First-principles data

r2SCAN gives ScTi3Ag4 [I4mm] (on the lattice of Zr3ScAg4) a lowest zone-center optical phonon frequency (negative if imaginary) of 54.93 cm-1.
PBEsol predicts that ordered GaP0.5Sb0.5 [R3m] has a lowest zone-center optical phonon frequency (negative if imaginary) of 37.77 cm-1.
rVV10 gives AsP3O4F4 [P1] a lowest zone-center optical phonon frequency (negative if imaginary) of 57.87 cm-1.
r2SCAN gives spinel trigermanium tetranitride (uniaxially strained by -1% along [001]) a lowest zone-center optical phonon frequency (negative if imaginary) of 151.0 cm-1.
MACE-MPA-0 (machine-learned potential) gives Ni2AgSn intermetallic [Cmcm] a lowest zone-center optical phonon frequency (negative if imaginary) of 59.14 cm-1.
rVV10 gives ScSb3Se2Te4 [R3m] a lowest zone-center optical phonon frequency (negative if imaginary) of 19.68 cm-1.
HSE06 gives Cd7MgSSe7 [P3m1] (biaxially strained by -1.5% in the (0001) plane) a lowest zone-center optical phonon frequency (negative if imaginary) of 17.82 cm-1.
optB88-vdW gives NaSrInF6 [P312] a lowest zone-center optical phonon frequency (negative if imaginary) of 54.98 cm-1.